Relaxed structures from a DFT study of interstitial N near the interface of SiO2 on Si(001) (model 2)

They can include metastable forms and reference structures, such as a clean host or a free molecule. Learned potentials proposed many of the starting structures, and made any amorphous part.

A periodic cell (H6NO84Si167, charge +1), relaxed in r2SCAN:
258
Lattice="12.1738 0 0 0 12.1738 0 0.0833 -0.0539 29.9199" pbc="T T T"
H 12.13 8.191 0.064
Si 9.071 6.959 0.208
Si 7.028 10.754 0.535
Si 4.113 5.245 0.674
O 7.853 7.946 0.652
Si 0.939 0.409 0.809
O 8.6 5.59 0.934
H 3.526 1.228 1.119
Si 10.06 3.009 1.068
O 3.857 6.797 1.053
Si 11.166 7.759 1.091
O 2.045 11.421 1.139
Si 4.91 1.76 1.216
Si 0.024 4.095 1.221
Si 10.911 11.646 1.247
Si 7.314 8.848 1.929
O 2.982 9.099 1.883
Si 6.148 0.056 2.206
Si 8.733 4.587 2.219
Si 1.133 2.332 2.294
Si 4.735 3.755 2.372
Si 3.537 7.649 2.407
Si 2.513 10.564 2.448
Si 9.92 1.154 2.467
Si 12.05 6.067 2.461
Si 10.992 9.659 2.459
Si 6.739 4.267 3.526
Si 5.588 7.999 3.493
Si 7.931 0.661 3.623
Si 9.03 9.187 3.61
Si 4.354 11.497 3.603
Si 2.955 3.004 3.675
Si 1.793 6.674 3.696
Si 10.269 5.453 3.814
Si 0.634 10.225 3.82
Si 11.643 1.812 3.865
Si 6.128 6.123 4.88
Si 3.679 1.163 4.963
Si 7.308 2.473 4.981
Si 2.391 4.839 5.043
Si 9.633 7.346 5.032
Si 4.937 9.712 4.999
Si 8.491 10.992 5.002
Si 0.046 12.108 5.12
Si 10.971 3.653 5.151
Si 1.22 8.43 5.156
Si 5.487 1.823 6.34
Si 4.292 5.481 6.295
Si 1.897 0.567 6.4
Si 9.108 3.032 6.416
Si 7.85 6.7 6.391
Si 11.498 7.884 6.415
Si 3.103 9.095 6.386
Si 6.703 10.357 6.385
Si 10.331 11.539 6.39
Si 0.617 4.27 6.476
Si 6.096 0.001 7.726
Si 9.731 1.191 7.749
Si 4.884 3.658 7.697
Si 3.681 7.275 7.73
Si 7.268 8.528 7.748
Si 1.255 2.397 7.756
Si 8.495 4.872 7.752
Si 12.143 6.091 7.803
Si 10.935 9.725 7.76
Si 2.49 10.925 7.752
Si 7.912 0.585 9.103
Si 11.584 1.772 9.092
Si 3.077 3.031 9.097
Si 6.681 4.25 9.114
Si 10.316 5.466 9.133
Si 1.837 6.715 9.104
Si 5.457 7.924 9.125
Si 9.096 9.122 9.093
Si 0.627 10.338 9.076
Si 4.3 11.552 9.112
Si 10.944 3.596 10.427
Si 2.458 4.872 10.433
Si 3.691 1.194 10.467
Si 7.27 2.391 10.46
Si 6.084 6.101 10.462
Si 9.715 7.328 10.456
Si 1.242 8.554 10.47
Si 4.866 9.747 10.512
Si 8.511 10.937 10.468
Si 12.191 12.124 10.478
Si 0.609 4.239 11.741
Si 1.883 0.525 11.813
Si 9.12 2.964 11.778
Si 4.274 5.472 11.823
Si 7.897 6.753 11.82
Si 11.542 7.995 11.779
Si 10.353 11.487 11.831
Si 5.476 1.79 11.885
Si 3.034 9.159 11.89
Si 6.696 10.383 11.854
Si 1.302 2.407 13.049
Si 8.473 4.831 13.032
Si 12.14 6.123 12.998
Si 9.685 1.119 13.154
Si 4.896 3.662 13.204
Si 3.67 7.291 13.18
Si 7.34 8.602 13.218
Si 10.968 9.729 13.308
Si 2.436 10.942 13.342
Si 6.053 12.144 13.296
Si 11.654 1.69 14.313
Si 10.266 5.588 14.312
Si 1.73 6.701 14.385
Si 3.051 3.005 14.508
Si 6.768 4.258 14.53
Si 5.504 7.967 14.516
Si 7.897 0.561 14.636
Si 9.121 9.174 14.702
Si 0.592 10.356 14.747
Si 4.269 11.497 14.756
Si 11.083 3.677 15.283
Si 2.285 4.87 15.698
Si 6.313 6.185 15.785
Si 7.567 2.522 15.914
Si 9.363 7.121 15.879
Si 1.117 8.345 15.948
Si 12.178 0.161 16.017
Si 3.731 1.288 15.982
Si 4.843 9.567 16.125
Si 8.491 10.991 16.169
O 7.834 6.631 16.416
N 10.855 3.542 16.992
Si 4.061 5.976 16.982
Si 11.438 7.335 17.125
Si 5.661 2.037 17.206
Si 10.156 0.21 17.28
Si 1.828 0.938 17.346
Si 0.204 4.383 17.303
Si 3.163 8.21 17.268
Si 9.481 2.553 17.45
Si 6.727 9.986 17.557
O 12.045 5.92 17.717
O 5.288 3.354 18.082
O 6.141 0.91 18.269
H 2.133 11.985 18.263
O 11.285 8.271 18.433
Si 1.438 2.945 18.647
Si 4.236 4.416 18.706
O 8.966 3.075 18.907
O 2.972 8.526 18.867
Si 6.052 11.666 19.038
O 2.857 3.621 19.064
O 8.82 7.814 19.347
Si 7.273 8.39 19.331
O 9.802 10.179 19.376
O 6.226 7.137 19.458
Si 10.507 11.633 19.455
Si 10.203 8.639 19.562
O 4.544 11.509 19.625
O 12.073 11.638 19.912
O 0.517 2.756 19.958
O 4.859 4.965 20.088
O 7.113 11.707 20.262
Si 8.857 3.112 20.529
Si 2.934 8.36 20.483
O 9.682 0.201 20.63
Si 5.368 6.396 20.643
H 7.095 9.184 20.567
O 2.319 0.058 20.853
O 1.441 7.952 20.94
O 7.872 1.938 21.036
O 4.059 7.296 20.977
O 10.945 8.51 20.971
Si 3.672 11.327 20.977
O 10.34 2.926 21.134
O 8.209 4.481 21.092
Si 8.157 0.354 21.175
O 3.281 9.778 21.15
Si 0.753 12.044 21.247
Si 11.907 2.663 21.372
Si 12.204 7.83 21.725
O 11.824 6.261 21.765
O 0.107 1.192 21.923
O 6.304 6.07 21.929
O 4.578 11.746 22.236
O 0.694 10.85 22.304
O 0.219 3.764 22.427
Si 7.276 4.842 22.386
H 8.048 12.077 22.56
O 6.432 3.531 22.829
Si 12.05 5.236 22.985
O 0.068 8.54 23.191
Si 12.22 10.119 23.579
O 8.198 5.254 23.657
Si 4.593 0.007 23.792
O 4.927 1.581 23.805
O 1.154 5.797 23.771
O 10.721 10.71 23.784
O 10.789 5.299 23.972
Si 6.066 2.66 24.146
O 3.131 11.865 24.41
Si 9.421 4.792 24.626
O 5.72 11.397 24.628
O 9.549 3.175 24.714
O 7.333 1.857 24.779
O 8.214 10.609 24.782
O 0.969 10.407 24.884
O 5.602 6.331 24.986
O 6.31 8.868 24.954
Si 9.733 11.08 25.019
O 3.238 5.188 25.06
O 9.659 0.528 25.191
O 5.478 3.707 25.218
Si 1.657 5.395 25.236
Si 8.829 1.907 25.413
Si 6.728 10.377 25.352
Si 2.383 10.933 25.494
O 0.962 3.971 25.632
Si 4.74 5.087 25.564
Si 6.055 7.591 25.894
O 3.327 9.683 25.895
O 9.241 5.444 26.099
O 1.296 6.614 26.238
O 10.329 10.184 26.224
O 2.9 2.425 26.585
O 7.405 7.242 26.71
O 0.44 1.545 26.825
Si 1.368 2.898 26.785
O 2.133 11.731 26.872
O 8.752 2.211 26.998
O 4.882 7.907 26.962
O 6.672 10.531 26.982
H 3.621 2.666 27.177
O 4.724 5.191 27.178
Si 8.297 6.023 27.28
Si 3.745 8.989 27.308
O 12.028 8.5 27.515
Si 1.104 7.433 27.622
Si 11.133 9.869 27.58
Si 0.902 0.221 27.673
O 7.315 4.82 27.771
O 12.004 11.205 27.878
O 2.439 8.296 27.961
O 5.437 2.929 28.095
O 1.136 3.689 28.161
Si 5.785 4.519 28.181
O 5.511 0.299 28.258
O 4.419 10.062 28.331
Si 5.835 10.872 28.356
O 9.282 0.146 28.482
Si 8.874 1.715 28.517
O 9.168 6.596 28.524
O 0.931 6.281 28.767
O 9.996 9.778 28.759
Si 5.868 1.677 29.04
O 1.288 0.742 29.163
O 7.463 1.818 29.295
Si 1.322 4.783 29.311
O 9.882 2.644 29.377
O 5.52 5.121 29.65
Si 9.39 11.091 29.574
O 2.897 4.705 29.753

A periodic cell (H6NO84Si167, charge +1), relaxed in r2SCAN:
258
Lattice="12.1738 0 0 0 12.1738 0 0.0833 -0.0539 29.9199" pbc="T T T"
H 12.143 8.185 0.06
Si 9.072 6.951 0.201
Si 7.018 10.746 0.537
Si 4.119 5.248 0.686
O 7.861 7.936 0.668
Si 0.944 0.403 0.815
O 8.615 5.579 0.929
Si 10.06 3.001 1.069
O 3.891 6.805 1.066
Si 11.174 7.752 1.081
O 2.055 11.42 1.148
H 3.528 1.227 1.154
Si 4.914 1.757 1.228
Si 0.025 4.083 1.212
Si 10.915 11.638 1.25
Si 7.324 8.847 1.937
O 3.001 9.101 1.894
Si 6.157 0.053 2.213
Si 8.745 4.587 2.223
Si 1.141 2.329 2.294
Si 4.745 3.755 2.38
Si 12.064 6.061 2.45
Si 3.556 7.652 2.417
Si 9.93 1.146 2.471
Si 11.005 9.65 2.457
Si 2.525 10.565 2.457
Si 6.751 4.273 3.529
Si 5.605 8.002 3.51
Si 7.943 0.661 3.628
Si 9.045 9.188 3.617
Si 4.368 11.499 3.616
Si 2.963 3.002 3.679
Si 1.803 6.671 3.696
Si 10.286 5.455 3.813
Si 0.644 10.221 3.825
Si 11.654 1.811 3.866
Si 6.149 6.127 4.89
Si 3.694 1.165 4.971
Si 7.329 2.48 4.981
Si 2.408 4.839 5.044
Si 9.656 7.348 5.034
Si 4.957 9.715 5.012
Si 8.51 10.995 5.009
Si 10.99 3.656 5.149
Si 0.061 12.106 5.122
Si 1.238 8.426 5.16
Si 5.508 1.836 6.337
Si 4.308 5.484 6.297
Si 1.909 0.572 6.406
Si 9.129 3.039 6.416
Si 7.873 6.707 6.397
Si 11.515 7.891 6.425
Si 3.121 9.098 6.396
Si 6.725 10.366 6.397
Si 10.351 11.543 6.398
Si 0.632 4.276 6.477
Si 6.121 0.02 7.724
Si 4.907 3.665 7.699
Si 3.705 7.273 7.735
Si 9.761 1.2 7.751
Si 1.273 2.407 7.759
Si 8.523 4.88 7.754
Si 12.165 6.095 7.807
Si 7.3 8.535 7.758
Si 10.958 9.731 7.774
Si 2.505 10.928 7.759
Si 7.944 0.595 9.098
Si 11.606 1.793 9.104
Si 3.095 3.049 9.094
Si 6.708 4.259 9.109
Si 10.338 5.473 9.142
Si 1.854 6.727 9.106
Si 5.489 7.928 9.124
Si 9.126 9.129 9.117
Si 0.643 10.355 9.094
Si 4.318 11.588 9.1
Si 7.314 2.4 10.448
Si 10.971 3.614 10.449
Si 2.48 4.886 10.433
Si 3.697 1.218 10.47
Si 6.129 6.104 10.466
Si 9.753 7.323 10.485
Si 1.262 8.56 10.477
Si 4.895 9.773 10.472
Si 8.55 10.955 10.479
Si 0.047 12.153 10.495
Si 5.512 1.806 11.846
Si 9.139 2.978 11.794
Si 0.635 4.269 11.757
Si 4.299 5.501 11.804
Si 7.934 6.743 11.849
Si 11.579 7.989 11.815
Si 3.07 9.218 11.844
Si 6.719 10.38 11.826
Si 1.891 0.594 11.852
Si 10.387 11.527 11.851
Si 1.272 2.465 13.117
Si 8.541 4.823 13.099
Si 12.203 6.122 13.066
Si 3.73 7.372 13.115
Si 9.729 1.152 13.191
Si 4.937 3.671 13.153
Si 7.378 8.609 13.21
Si 6.047 12.137 13.243
Si 11.009 9.75 13.306
Si 2.449 10.976 13.327
Si 11.607 1.84 14.419
Si 10.343 5.536 14.37
Si 1.849 6.798 14.355
Si 3.105 3.079 14.474
Si 6.759 4.274 14.541
Si 5.543 7.983 14.503
Si 7.891 0.5 14.574
Si 9.169 9.173 14.677
Si 0.619 10.401 14.748
Si 4.284 11.521 14.735
Si 11.103 3.721 15.698
Si 2.647 5.053 15.657
Si 7.338 2.388 15.821
Si 6.394 6.228 15.818
Si 3.634 1.302 15.918
Si 9.452 7.126 15.855
Si 12.14 0.198 16.011
Si 1.188 8.405 15.951
Si 4.878 9.598 16.106
Si 8.496 10.959 16.137
O 7.916 6.682 16.401
Si 0.736 4.583 16.911
N 10.042 3.608 16.978
Si 4.278 6.091 17.043
Si 11.534 7.331 17.11
Si 5.507 1.997 17.191
Si 10.097 0.195 17.252
Si 1.791 0.953 17.342
Si 3.229 8.267 17.288
Si 9.044 2.406 17.507
Si 6.759 9.977 17.541
O 0.065 5.931 17.58
O 5.296 3.365 18.03
O 5.938 0.863 18.249
H 2.179 11.993 18.219
Si 1.472 3.053 18.496
O 11.338 8.131 18.499
Si 4.283 4.44 18.698
O 3.003 8.577 18.886
O 8.466 2.669 19.014
O 2.901 3.652 19.033
Si 6.035 11.629 19.025
O 9.839 10.135 19.222
Si 7.298 8.398 19.336
O 8.831 7.795 19.373
Si 10.509 11.598 19.409
O 6.228 7.171 19.489
Si 10.225 8.611 19.545
O 4.567 11.337 19.651
O 0.472 2.987 19.76
O 12.085 11.589 19.841
O 4.923 4.946 20.09
O 7.122 11.784 20.207
Si 2.924 8.344 20.494
O 9.699 0.084 20.641
Si 8.725 2.957 20.591
H 7.136 9.231 20.551
Si 5.375 6.394 20.652
O 2.337 0.006 20.795
O 10.306 2.922 20.877
O 1.419 7.932 20.905
O 4.035 7.254 20.966
O 10.941 8.609 20.979
Si 3.67 11.263 20.992
O 8.108 4.361 21.105
Si 11.876 2.756 21.157
O 3.249 9.73 21.241
Si 0.757 12.072 21.158
Si 8.195 0.204 21.253
O 7.981 1.796 21.449
O 0.148 1.295 21.682
Si 12.189 7.883 21.713
O 11.745 6.336 21.78
O 6.307 6.085 21.944
O 4.57 11.734 22.238
O 0.102 3.812 22.296
O 0.642 10.981 22.319
Si 7.223 4.814 22.398
H 8.072 11.678 22.526
O 6.32 3.554 22.861
Si 11.991 5.254 22.941
O 0.109 8.608 23.166
Si 12.204 10.181 23.566
O 8.171 5.213 23.653
O 1.124 5.747 23.733
Si 4.577 -0.01 23.794
O 4.892 1.564 23.825
O 10.687 10.712 23.789
O 10.761 5.294 23.97
Si 6.015 2.655 24.169
O 3.117 11.848 24.411
Si 9.399 4.775 24.623
O 5.707 11.383 24.633
O 9.539 3.161 24.724
O 7.301 1.871 24.788
O 8.193 10.572 24.808
O 0.936 10.447 24.889
O 5.57 6.304 24.998
O 6.273 8.849 24.954
Si 9.705 11.07 25.029
O 3.195 5.184 25.074
O 9.614 0.516 25.195
Si 1.608 5.377 25.213
O 5.423 3.679 25.262
Si 8.799 1.903 25.415
Si 6.7 10.354 25.36
Si 2.362 10.933 25.498
O 0.917 3.957 25.633
Si 4.694 5.071 25.582
Si 6.024 7.572 25.895
O 3.291 9.67 25.9
O 9.217 5.436 26.094
O 1.236 6.607 26.203
O 10.316 10.191 26.237
O 2.881 2.405 26.517
O 7.378 7.232 26.709
O 0.421 1.534 26.839
Si 1.358 2.88 26.769
O 2.13 11.73 26.882
O 8.73 2.203 27.003
O 4.854 7.893 26.964
O 6.637 10.509 26.991
H 3.608 2.61 27.115
O 4.686 5.182 27.198
Si 8.273 6.013 27.274
Si 3.714 8.972 27.307
O 12.001 8.486 27.513
Si 1.071 7.411 27.599
Si 11.121 9.862 27.585
Si 0.893 0.21 27.681
O 7.291 4.81 27.764
O 2.41 8.265 27.949
O 12.003 11.188 27.895
O 5.419 2.913 28.101
O 1.191 3.662 28.159
Si 5.763 4.505 28.181
O 5.481 0.282 28.272
O 4.387 10.041 28.339
Si 5.803 10.853 28.363
O 9.283 0.141 28.49
Si 8.86 1.707 28.519
O 9.145 6.59 28.519
O 0.903 6.253 28.739
O 9.987 9.77 28.768
Si 5.852 1.662 29.044
O 1.288 0.733 29.169
O 7.448 1.795 29.298
Si 1.324 4.77 29.301
O 9.863 2.641 29.382
Si 9.384 11.086 29.579
O 5.518 5.104 29.655
O 2.887 4.73 29.781

A periodic cell (H6NO84Si167, net moment 1 μB), relaxed in r2SCAN:
258
Lattice="12.1738 0 0 0 12.1738 0 0.0833 -0.0539 29.9199" pbc="T T T"
H 12.119 8.19 0.072
Si 9.062 6.973 0.234
Si 7.017 10.763 0.561
Si 4.092 5.266 0.677
O 7.843 7.953 0.69
Si 0.929 0.421 0.825
O 8.596 5.595 0.946
H 3.524 1.25 1.128
Si 10.047 3.023 1.101
O 3.848 6.816 1.072
Si 11.159 7.775 1.11
Si 4.91 1.779 1.23
Si 0.007 4.118 1.238
O 2.038 11.44 1.165
Si 10.902 11.66 1.271
O 2.976 9.119 1.905
Si 7.305 8.864 1.963
Si 6.139 0.073 2.229
Si 8.723 4.608 2.247
Si 1.122 2.353 2.305
Si 4.726 3.778 2.379
Si 3.529 7.668 2.429
Si 9.91 1.167 2.494
Si 12.043 6.087 2.483
Si 10.986 9.675 2.482
Si 2.505 10.583 2.476
Si 6.725 4.296 3.547
Si 5.576 8.021 3.523
Si 9.023 9.211 3.639
Si 4.344 11.519 3.632
Si 7.919 0.684 3.651
Si 2.945 3.026 3.688
Si 1.785 6.697 3.721
Si 10.26 5.479 3.837
Si 0.625 10.246 3.847
Si 11.636 1.834 3.885
Si 6.117 6.148 4.911
Si 3.665 1.188 4.988
Si 7.296 2.502 5.004
Si 4.927 9.736 5.031
Si 8.48 11.018 5.034
Si 2.381 4.859 5.064
Si 9.626 7.372 5.061
Si 0.035 12.132 5.144
Si 10.961 3.677 5.171
Si 1.21 8.452 5.184
Si 4.279 5.504 6.322
Si 1.881 0.593 6.429
Si 5.474 1.856 6.363
Si 9.099 3.061 6.439
Si 7.842 6.728 6.421
Si 11.487 7.912 6.448
Si 3.089 9.12 6.416
Si 6.691 10.384 6.42
Si 10.321 11.569 6.42
Si 0.605 4.297 6.499
Si 4.871 3.686 7.731
Si 6.081 0.039 7.752
Si 9.723 1.224 7.778
Si 1.239 2.428 7.785
Si 8.488 4.9 7.781
Si 12.129 6.115 7.833
Si 3.662 7.296 7.757
Si 7.262 8.556 7.784
Si 10.924 9.756 7.793
Si 2.47 10.95 7.782
Si 7.904 0.616 9.127
Si 11.572 1.81 9.131
Si 3.056 3.071 9.13
Si 6.676 4.276 9.144
Si 1.817 6.744 9.137
Si 5.44 7.947 9.143
Si 9.092 9.15 9.135
Si 0.609 10.366 9.121
Si 4.274 11.605 9.131
Si 10.305 5.49 9.171
Si 12.188 -0.006 10.517
Si 3.659 1.24 10.505
Si 7.273 2.419 10.492
Si 10.932 3.629 10.481
Si 2.425 4.903 10.475
Si 6.07 6.127 10.486
Si 9.708 7.35 10.502
Si 1.21 8.572 10.514
Si 4.845 9.788 10.499
Si 8.512 10.978 10.501
Si 9.114 2.984 11.837
Si 0.586 4.279 11.811
Si 4.252 5.506 11.843
Si 6.67 10.408 11.84
Si 1.852 0.607 11.881
Si 5.467 1.825 11.897
Si 7.878 6.776 11.853
Si 11.527 7.986 11.858
Si 3.02 9.225 11.882
Si 10.357 11.535 11.872
Si 8.441 4.854 13.077
Si 12.104 6.118 13.125
Si 9.723 1.155 13.231
Si 1.241 2.47 13.162
Si 4.866 3.684 13.219
Si 3.668 7.369 13.152
Si 7.317 8.647 13.219
Si 6.027 -0.018 13.28
Si 10.97 9.767 13.334
Si 2.423 10.997 13.357
Si 10.214 5.514 14.42
Si 1.774 6.781 14.39
Si 11.614 1.815 14.495
Si 5.491 8.002 14.524
Si 7.88 0.539 14.602
Si 3.043 3.055 14.563
Si 6.718 4.286 14.555
Si 9.096 9.237 14.691
Si 0.586 10.43 14.769
Si 4.261 11.54 14.768
Si 10.85 3.652 15.679
Si 2.502 5.026 15.71
Si 6.321 6.238 15.815
Si 9.345 7.19 15.829
Si 7.409 2.451 15.853
Si 1.168 8.441 15.944
Si 3.647 1.287 16.021
Si 12.175 0.188 16.109
Si 4.846 9.61 16.142
Si 8.484 11.033 16.192
O 7.834 6.711 16.428
Si 0.473 4.595 16.906
Si 4.184 6.061 17.039
Si 11.443 7.453 17.029
Si 5.579 2.003 17.194
Si 9.356 2.644 17.194
Si 10.101 0.309 17.318
Si 3.193 8.255 17.316
Si 1.89 0.693 17.495
O 12.044 6.006 17.454
Si 6.735 10.008 17.572
N 0.424 3.402 17.994
O 5.422 3.421 17.983
H 2.302 11.541 18.041
O 5.978 0.902 18.315
O 11.326 8.252 18.429
O 9.13 3.455 18.621
Si 4.303 4.38 18.66
Si 1.597 2.627 18.842
O 3.005 3.468 18.922
O 2.989 8.514 18.93
Si 6.004 11.652 19.069
Si 7.299 8.392 19.33
O 9.869 10.188 19.304
O 8.853 7.84 19.361
O 6.278 7.114 19.46
Si 10.25 8.651 19.544
Si 10.472 11.678 19.495
O 4.518 11.389 19.677
O 12.055 11.716 19.907
O 4.902 4.909 20.068
Si 9.084 3.207 20.227
O 7.059 11.761 20.3
O 1.103 2.577 20.392
O 8.031 2.014 20.5
Si 2.97 8.285 20.54
Si 5.433 6.329 20.623
H 7.1 9.184 20.567
O 10.577 2.794 20.704
O 9.651 0.045 20.787
O 2.302 -0.034 20.924
O 4.129 7.23 20.997
O 1.485 7.839 21.003
O 11.001 8.513 20.954
Si 3.654 11.239 21.035
Si 8.127 0.51 21.079
O 8.497 4.46 21.089
O 3.288 9.688 21.257
Si 0.72 12.008 21.282
Si 12.023 2.567 21.398
Si 12.214 7.78 21.737
O 11.773 6.223 21.789
O 6.42 5.941 21.86
O 12.198 1.085 22.052
Si 7.445 4.754 22.308
O 0.634 10.738 22.251
O 4.578 11.692 22.274
H 7.874 0.439 22.52
O 12.158 3.688 22.539
O 6.658 3.385 22.724
Si 11.998 5.209 23.017
O 12.23 8.475 23.22
O 8.246 5.219 23.645
Si 12.206 10.063 23.572
O 1.172 5.717 23.73
Si 4.604 0.013 23.805
O 4.993 1.577 23.764
O 10.716 10.663 23.807
Si 6.159 2.638 24.078
O 10.814 5.378 24.089
O 3.134 11.916 24.436
O 9.595 3.182 24.741
Si 9.441 4.799 24.663
O 5.703 11.414 24.689
O 7.372 1.851 24.827
O 8.206 10.66 24.791
O 5.602 6.376 24.946
O 0.982 10.402 24.851
O 3.256 5.183 25.033
O 6.333 8.891 24.983
Si 9.74 11.082 25.029
O 5.54 3.759 25.056
O 9.71 0.531 25.208
Si 1.674 5.378 25.21
Si 8.879 1.909 25.434
Si 6.734 10.403 25.384
Si 4.775 5.096 25.489
Si 2.38 10.944 25.481
O 0.99 3.965 25.653
Si 6.049 7.604 25.897
O 3.334 9.698 25.881
O 9.211 5.438 26.133
O 1.302 6.615 26.197
O 10.297 10.181 26.25
O 2.907 2.407 26.63
O 7.374 7.227 26.741
O 0.443 1.54 26.835
Si 1.376 2.89 26.808
O 2.115 11.712 26.876
O 8.802 2.216 27.019
O 4.861 7.903 26.953
O 6.689 10.54 27.017
O 4.769 5.161 27.106
H 3.632 2.68 27.204
Si 8.28 6.022 27.315
Si 3.733 8.996 27.293
O 12.012 8.495 27.5
Si 1.092 7.429 27.586
Si 11.118 9.865 27.592
Si 0.894 0.212 27.682
O 7.324 4.806 27.82
O 2.421 8.302 27.933
O 11.991 11.2 27.887
O 5.426 2.925 28.095
O 1.123 3.673 28.186
Si 5.779 4.514 28.171
O 5.491 0.297 28.282
O 4.413 10.057 28.328
Si 5.826 10.872 28.378
O 9.284 0.148 28.508
Si 8.882 1.718 28.537
O 9.152 6.618 28.549
O 0.91 6.278 28.731
O 9.995 9.776 28.786
Si 5.861 1.679 29.05
O 1.281 0.731 29.172
O 7.457 1.821 29.288
Si 1.295 4.793 29.314
O 9.873 2.651 29.411
O 5.474 5.144 29.619
Si 9.386 11.093 29.599
O 2.868 4.735 29.763
